Task: estimate the transition-state theory on HSE06-D3(BJ)//r2SCAN+rVV10 result for the etch step Cl2(g) → Cl (on 1 O) + Cl (on 1 W) (Cl2 breaking its Cl-Cl bond) on clean (001) facet of m-WO$_{3}$ (periodic surface cell, 1.08 nm² in area) (remark: not checked against measurements).
Answer: log10 of the rate of crossing the barrier in s⁻¹ (from the gas at 1 Torr, per free site, 25 °C) -21.5, log10 of the rate of crossing the barrier in s⁻¹ (from the gas at 1 Torr, per free site, 250 °C) -11.6, log10 of the rate of crossing the barrier in s⁻¹ (from the gas at 1 Torr, per free site, 600 °C) -6.2, log10 of the rate constant of crossing the barrier in s⁻¹ (from the adsorbed state, 25 °C) -19.0, log10 of the rate constant of crossing the barrier in s⁻¹ (from the adsorbed state, 250 °C) -5.9 and log10 of the rate constant of crossing the barrier in s⁻¹ (from the adsorbed state, 600 °C) 1.0

Q: What does transition-state theory on r2SCAN+rVV10 give for the reaction GeCl2(g) + H* → GeHCl2* (insertion in a surface bond) at a surface Ge atom on H-passivated Ge(111) (slab model with a 1.25 nm² lateral cell) (remark: not checked against measurements)?
A: The log10 of the rate of crossing the barrier in s⁻¹ (from the gas at 1 Torr, per free site, 300 °C) is -3.6, the log10 of the rate of crossing the barrier in s⁻¹ (from the gas at 1 Torr, per free site, 400 °C) is -2.8, the log10 of the rate of crossing the barrier in s⁻¹ (from the gas at 1 Torr, per free site, 500 °C) is -2.3, the log10 of the rate constant of crossing the barrier in s⁻¹ (from the adsorbed state, 300 °C) is 3.4, the log10 of the rate constant of crossing the barrier in s⁻¹ (from the adsorbed state, 400 °C) is 4.7 and the log10 of the rate constant of crossing the barrier in s⁻¹ (from the adsorbed state, 500 °C) is 5.7.

Q: What does transition-state theory on HSE06-D3(BJ)//r2SCAN+rVV10 give for the etch step (*GeH)(*Si)2Si(OH) + H2O(g) → (*Si)2Si(OH)2 + *GeH2 (H2O breaking the Si-Ge dimer bond) on Si$_{0.5}$Ge$_{0.5}$(100) with mixed Si-OH/Ge-H dimer termination, on alternate sides of the row (initial-state d(Si–O) = 1.66 Å, d(Si–Si) = 2.35, 2.37 Å, d(Si–Ge) = 2.47 Å, 1.22 nm² surface cell) (remark: r2SCAN+rVV10 missed its lab check on barriers; one random arrangement of the alloy)?
A: The log10 of the rate of crossing the barrier in s⁻¹ (from the gas at 1 Torr, per free site, 25 °C) is -11.0, the log10 of the rate of crossing the barrier in s⁻¹ (from the gas at 1 Torr, per free site, 250 °C) is -5.3, the log10 of the rate of crossing the barrier in s⁻¹ (from the gas at 1 Torr, per free site, 600 °C) is -2.2, the log10 of the rate constant of crossing the barrier in s⁻¹ (from the adsorbed state, 25 °C) is -10.3, the log10 of the rate constant of crossing the barrier in s⁻¹ (from the adsorbed state, 250 °C) is -0.7 and the log10 of the rate constant of crossing the barrier in s⁻¹ (from the adsorbed state, 600 °C) is 4.4.

Task: estimate the transition-state theory on RPBE//r2SCAN+rVV10 result for the etch step (*O)3SiF + CF2(g) → (*O)2SiF-CF2-*O (CF2 inserting into the Si-O back bond) on amorphous SiO$_{2}$ slab carrying 4.1 F atoms per nm² of surface (Si centre, initial bonds to F/O/O/O of 1.56/1.61/1.62/1.64 Å, 1.62 Å bond ruptured, surface supercell of 1.45 nm²) (remark: r2SCAN+rVV10 missed its lab check on barriers; one patch of a glass that a learned potential made; one site of one small amorphous model; the surface is metastable, as it has a lower form).
Answer: log10 of the rate of crossing the barrier in s⁻¹ (from the gas at 1 Torr, per free site, 25 °C) -12.7, log10 of the rate of crossing the barrier in s⁻¹ (from the gas at 1 Torr, per free site, 250 °C) -6.9 and log10 of the rate of crossing the barrier in s⁻¹ (from the gas at 1 Torr, per free site, 600 °C) -3.6

Task: estimate the transition-state theory on HSE06-D3(BJ)//r2SCAN+rVV10 with a ωB97M-V cluster correction result for the etch step (*N)SnF3 + HCl(g) → *NH + SnClF3(g) (HCl breaking the last Sn-N back bond; once the site has reacted with 2 HF; Sn in place of the reacting Si atom; the site also has a dative bond to *NH; the site also has a dative bond to *NH2) on NH$_{2}$/NH-terminated β-Si$_{3}$N$_{4}$(0001) (6.0 NH$_{2}$/nm², 6.0 NH/nm²) (simulation box with 1.50 nm² in-plane area) (remark: r2SCAN+rVV10 missed its lab check on barriers; a higher saddle may lie on the way; the products lie above the transition state; the saddle covers only a later part of the step).
Answer: log10 of the rate of crossing the barrier in s⁻¹ (from the gas at 1 Torr, per free site, 250 °C) -2.6 and log10 of the rate of crossing the barrier in s⁻¹ (from the gas at 1 Torr, per free site, 600 °C) -0.7

Q: What does transition-state theory on HSE06-D3(BJ)//r2SCAN+rVV10 give for the reaction O-AlMeCl* + H2O → O-AlCl(OH)* + CH4 (co-reactant's ligand exchange; following O-H* + AlMe2Cl → O-AlMeCl* + CH4; the grafted Al is bonded to two O and one OH of the surface) on hydroxylated monoclinic ZrO$_{2}$(001), with 7.5 bridging OH per nm² (simulation box cross-sectional area: 1.07 nm2) (remark: r2SCAN+rVV10 missed its lab check on barriers; a higher saddle may lie on the way; the barrier may be largely the molecule's release from another site)?
A: The log10 of the rate of crossing the barrier in s⁻¹ (from the gas at 1 Torr, per free site, 200 °C) is 0.1, the log10 of the rate of crossing the barrier in s⁻¹ (from the gas at 1 Torr, per free site, 300 °C) is 0.5, the log10 of the rate of crossing the barrier in s⁻¹ (from the gas at 1 Torr, per free site, 400 °C) is 0.7, the log10 of the rate constant of crossing the barrier in s⁻¹ (from the adsorbed state, 100 °C) is -1.5, the log10 of the rate constant of crossing the barrier in s⁻¹ (from the adsorbed state, 200 °C) is 1.5 and the log10 of the rate constant of crossing the barrier in s⁻¹ (from the adsorbed state, 300 °C) is 3.5.